Computed values

Al3Sc (Pm-3m), L1_2 structure, equibiaxial tension in the (111) plane with equal in-plane strains, free along the normal
functional: r2SCAN
average in-plane true stress at 0.8% biaxial strain: 1.79 GPa
average in-plane true stress at 2% biaxial strain: 4.13 GPa
average in-plane true stress at 4% biaxial strain: 7.17 GPa
average in-plane true stress at 6% biaxial strain: 9.49 GPa
average in-plane true stress at 8% biaxial strain: 11.3 GPa
average in-plane true stress at 10% biaxial strain: 12.5 GPa

CoAl (Pm-3m), under equibiaxial tensile strain in the (111) plane, relaxed along the normal
functional: PBEsol
average in-plane true stress at 0.8% biaxial strain: 3.44 GPa
average in-plane true stress at 2% biaxial strain: 8.21 GPa
average in-plane true stress at 4% biaxial strain: 15.1 GPa
average in-plane true stress at 6% biaxial strain: 20.7 GPa
average in-plane true stress at 8% biaxial strain: 25.3 GPa
average in-plane true stress at 10% biaxial strain: 28.8 GPa